DFT results

Q: What does DFT-LDA give for Hg4CdS5 [R3m, no. 160] (remark: doubtful: it includes the strain energy of another functional's geometry)?
A: The ΔEf is -0.31 eV per atom.

Q: What does DFT-LDA give for AlB2-type ScB2 (remark: doubtful: it includes the strain energy of another functional's geometry)?
A: The ΔEf is -0.91 eV per atom.
In experiments on it, the formation enthalpy is -307 kJ/mol (AlB2 type, solution calorimetry).

Task: estimate the WC result for Cs3ClBr2 [P-3m1].
Answer: ΔEf -1.94 eV per atom

Task: estimate the DFT-LDA result for Ru2NiAl3 [Cmmm, no. 65].
Answer: ΔEf -0.72 eV per atom

Q: What does DFT-LDA give for W6GeSi [Pm-3]?
A: The ΔEf is 0.02 eV per atom.

Q: What does HSE06 hybrid DFT give for KCd2InSe2S2 [Fmm2, no. 42] (remark: doubtful: it relaxed to a cell whose proportions differ from the given one's by over 8%)?
A: The ΔEf is -0.82 eV per atom.

Q: What does r2SCAN meta-GGA give for Rb2SeF6 [Fm-3m, no. 225]?
A: The ΔEf is -2.40 eV per atom.

Q: What does r2SCAN+D4 give for Cu8SeO3 [F-43m, no. 216]?
A: The ΔEf is -0.22 eV per atom.

Q: What does WC give for AuCu4 [I4/m, no. 87]?
A: The ΔEf is -0.01 eV per atom.

Task: estimate the r2SCAN meta-GGA result for Ba4ZnCd3Sn4 [Imm2].
Answer: ΔEf -0.65 eV per atom

Q: What does DFT (PBEsol) give for MoFe2Al [Fm-3m, no. 225] (remark: not the ground state)?
A: The ΔEf is -0.21 eV per atom.

Task: estimate the r2SCAN meta-GGA result for CuGaTe2 [R-3m].
Answer: ΔEf -0.10 eV per atom
Experimentally, CuGaTe2 (I-42d) has a formation enthalpy of -168.2 kJ/mol.

Task: estimate the DFT (PBEsol) result for HfNbAs [P4/nmm, no. 129].
Answer: ΔEf -0.76 eV per atom

Q: What does PBEsol+D3(BJ) give for Li2ZnCdIn2Se6 [P1, no. 1] (remark: doubtful: it includes the strain energy of another functional's geometry)?
A: The ΔEf is -0.69 eV per atom.

Q: What does DFT (PBEsol) give for Sr2ZnIn3 [Cm, no. 8]?
A: The ΔEf is -0.45 eV per atom.

Q: What does HSE06 hybrid DFT give for CaIn4Bi2 [C2/m, no. 12]?
A: The ΔEf is -0.20 eV per atom.

Q: What does HSE06 hybrid DFT give for SrCaHf2O6 [Imm2, no. 44] (remark: doubtful: it includes the strain energy of another functional's geometry)?
A: The ΔEf is -3.54 eV per atom.

Task: estimate the optB88-vdW result for WNi3MgZn [I4/mmm, no. 139].
Answer: ΔEf -0.17 eV per atom

Task: estimate the mBEEF result for ScHfIr2 [Cmmm, no. 65].
Answer: ΔEf -1.02 eV per atom

Q: What does DFT-LDA give for CdHg2Te3 [P3m1, no. 156]?
A: The ΔEf is -0.14 eV per atom.

Task: estimate the MACE-MPA-0 (machine-learned potential) result for Al3InPAsSb2 [Cm].
Answer: ΔEf -0.24 eV per atom

Task: estimate the DFT (PBEsol) result for MgZn2S3 [P3m1].
Answer: ΔEf -1.01 eV per atom

Task: estimate the DFT-LDA result for Ge2Zn3O5 [Cm, no. 8] (remark: doubtful: it includes the strain energy of another functional's geometry).
Answer: ΔEf -1.46 eV per atom

Task: estimate the HSE06 hybrid DFT result for W2MnSe4Te2 [P3m1, no. 156] (remark: not the ground state; doubtful: it includes the strain energy of another functional's geometry).
Answer: ΔEf -0.41 eV per atom